First-principles data

Compound, Case, Theory, Remark, Result
gaseous SiCl3(OCH2CF3), -, PBE0-D3(BJ), -, dipole moment 1.63 D; E(HOMO) -9.55 eV; computed HOMO-LUMO energy gap 8.90 eV; ZPVE 142.3 kJ/mol; standard molar entropy S°_m(298 K) 452 J/(mol K); harmonic IR peak position of the most intense band 1201 cm^-1
"(2×2)-O/Ru(0001) (0.25 ML, hcp hollow)", "surface Ru atom (bonded to H and 9 Ru, and to C of the adsorbate; 1.0 Å below the adsorbate-free surface's top heavy atom) beside the adsorbed product of the step Ru(dmbd)(CO)3 → C9H9O3Ru* + H* (Ru(dmbd)(CO)3 dissociates at a C-H bond of one of the diene's methyls; dmbd = 2,3-dimethylbutadiene), adsorbed at a surface density of 0.99 × 10¹⁴ per cm²", RPBE ΔSCF on r2SCAN+rVV10 geometries, "its lab check passed, but had no case like this; the product may have lower forms", Ru 3d5/2 core-level binding energy relative to EF (calibrated against one experimental peak) 279.66 eV; ΔEB(Ru 3d5/2) relative to the substrate line -0.34 eV